DFT results

Calculations on Cs6Te2SeS (space group P3, No. 143) with GGA-PBEsol yield a lowest zone-center optical phonon frequency (negative if imaginary) of 40.59 1/cm, a ⟨ε∞⟩ of 4.166 and an isotropically averaged refractive index n(λ → ∞) of 2.041.